{"compound": "Al-Pd-Au compound AlPdAu6", "space_group": "#139", "method": "LDA", "density of electronic states g(E) within roughly 0.2 eV on either side of the Fermi level [states/eV per atom]": 0.305}
{"compound": "Ca-Sc-Ta-Ir compound CaScTaIr2", "space_group": "#119", "method": "optB88-vdW", "density of electronic states g(E) within roughly 0.2 eV on either side of the Fermi level [states/eV per atom]": 0.710}
{"compound": "LaLu2NO2", "space_group": "#164", "method": "r2SCAN", "density of electronic states g(E) within roughly 0.2 eV on either side of the Fermi level [states/eV per atom]": 0.129, "free-carrier plasma energy averaged over all directions [eV]": 3.197, "free-carrier plasma energy in the ab plane [eV]": 3.487, "intraband plasma frequency ω_p (E ∥ c) [eV]": 2.519, "directionally averaged resistivity–mean free path product [10⁻¹⁶ Ω m²]": 33.53, "ab-plane ρ × λ [10⁻¹⁶ Ω m²]": 28.94}
{"compound": "Sc4Zr2In2ON", "space_group": "I4/mmm", "method": "optB86b-vdW", "density of electronic states g(E) within roughly 0.2 eV on either side of the Fermi level [states/eV per atom]": 0.688}
{"compound": "La2CuGa", "space_group": "Pmm2", "method": "HSE06", "density of electronic states g(E) within roughly 0.2 eV on either side of the Fermi level [states/eV per atom]": 0.551, "average band velocity magnitude at E_F [10⁵ m/s]": 3.725}
{"compound": "Zr-Au-Ga compound ZrAuGa", "space_group": "#12", "method": "HSE06", "density of electronic states g(E) within roughly 0.2 eV on either side of the Fermi level [states/eV per atom]": 0.539}
{"compound": "Nb-Re-Zn compound Nb2ReZn", "space_group": "#123", "method": "r2SCAN", "density of electronic states g(E) within roughly 0.2 eV on either side of the Fermi level [states/eV per atom]": 0.636, "average band velocity magnitude at E_F [10⁵ m/s]": 3.899}
{"compound": "ordered NbAs0.5P0.5", "space_group": "#160", "system": "on the lattice of Hf2AsP", "method": "r2SCAN", "density of electronic states g(E) within roughly 0.2 eV on either side of the Fermi level [states/eV per atom]": 0.867, "average band velocity magnitude at E_F [10⁵ m/s]": 4.128, "free-carrier plasma energy averaged over all directions [eV]": 5.039, "free-carrier plasma energy in the ab plane [eV]": 4.679, "directionally averaged resistivity–mean free path product [10⁻¹⁶ Ω m²]": 9.376, "ab-plane ρ × λ [10⁻¹⁶ Ω m²]": 11.03}
{"compound": "Pt-Ni-In compound Pt3Ni2In", "space_group": "#123", "method": "r2SCAN", "density of electronic states g(E) within roughly 0.2 eV on either side of the Fermi level [states/eV per atom]": 0.779, "spin polarization ratio near the Fermi energy [%]": -66.10, "G_Hill [GPa]": 46.16, "Young's modulus (Voigt–Reuss–Hill average) [GPa]": 128.7, "elastic stiffness coefficient c11 [GPa]": 243.3, "elastic stiffness coefficient c12 [GPa]": 180.3}
{"compound": "platinum nickel germanide (PtNiGe)", "space_group": "#129", "method": "BEEF-vdW", "density of electronic states g(E) within roughly 0.2 eV on either side of the Fermi level [states/eV per atom]": 0.191}
{"compound": "Al2BiSbTe4", "space_group": "#10", "system": "on the lattice of Al2BiAsTe4", "method": "PBEsol", "density of electronic states g(E) within roughly 0.2 eV on either side of the Fermi level [states/eV per atom]": 0.440}
{"compound": "CaGeSi", "space_group": "#74", "method": "optB88-vdW", "density of electronic states g(E) within roughly 0.2 eV on either side of the Fermi level [states/eV per atom]": 0.374}
{"compound": "LaPtPdIn", "space_group": "R3m", "method": "mBEEF", "density of electronic states g(E) within roughly 0.2 eV on either side of the Fermi level [states/eV per atom]": 0.512, "average band velocity magnitude at E_F [10⁵ m/s]": 5.563}
{"compound": "Zr-Os-Sn compound ZrOsSn", "space_group": "#189", "method": "r²SCAN+SOC", "density of electronic states g(E) within roughly 0.2 eV on either side of the Fermi level [states/eV per atom]": 0.376}
{"compound": "B2 RuAl", "space_group": "Pm-3m", "method": "PBEsol", "density of electronic states g(E) within roughly 0.2 eV on either side of the Fermi level [states/eV per atom]": 0.773, "average band velocity magnitude at E_F [10⁵ m/s]": 5.698}
{"compound": "BaAs2InS4", "space_group": "#23", "method": "HSE06", "density of electronic states g(E) within roughly 0.2 eV on either side of the Fermi level [states/eV per atom]": 0.183}